When a ScMo3N6(0001) slab in P6_3/mcm, #193 is calculated with r2SCAN, the E_vac − EF is 2.00 eV.

We ran r2SCAN on LiReO4 (lithium perrhenate) in I4_1cd, #110 and found that its elastic shear modulus is 11 GPa and its elastic modulus is 30 GPa.

We ran derived from HSE06, and from the study of self-trapping (r2SCAN+rVV10, with the carrier's self-interaction removed) on Al16O23 in C2 and found that its calculated bandgap minus the depth of the self-trapped hole (STH) level is 2.52 eV.

When SrCaAl4Te8 in P422, #89 (carriers: holes) is calculated with HSE06 with spin-orbit coupling where it matters, at 300 K, the density of states effective mass of holes calculated with the HSE06 hybrid functional is 0.78 m_0.

When RbLi2Bi2SbTe3Se3 in C2/m is calculated with r2SCAN+rVV10, the crystallographic density Dx is 5.50 g/cm3, the signed distance to the hull of all other phases (positive above) is 50 meV atom⁻¹ and the energy of cohesion is 2.98 eV atom⁻¹.

We ran r2SCAN on NiRh3 in I4/mmm, #139 and found that its enthalpy of formation is 0.02 eV atom⁻¹.

When K2TaNbO6 in Cm, #8 is calculated with r2SCAN, the net magnetization is 0.00 μB per atom.

When a Ni3RhAs4Se4(100) slab in P1, #1 is calculated with r2SCAN, the surface energy per unit area is 0.46 J/m^2.

When FeNi2Zn in P4/mmm is calculated with r2SCAN, the crystallographic density Dx is 8.59 g/cm3, the signed distance to the hull of all other phases (positive above) is 72 meV atom⁻¹, the energy of cohesion is 3.97 eV atom⁻¹ and the DOS at the Fermi level is 0.75 per eV per atom.

We ran HSE06 on InAs2O6 in R3c, #161 and found that its enthalpy of formation is -1.29 eV atom⁻¹.

We ran r2SCAN on an isolated Cu solute atom in MoCoB in Pnma, #62 and found that its E_sol(Cu) is 0.89 eV, its Cu dissolution enthalpy under solute-saturated conditions is 0.89 eV, its V(cell with one Cu solute) − V(pristine cell) is 1.5 Å3 and its heat of solution at saturation minus that from the element is 0.00 eV.

We ran r2SCAN+rVV10 on Cs2MgI2Cl2 in I4/mmm, #139 and found that its average volume per atom is 36.1 Å³ per atom.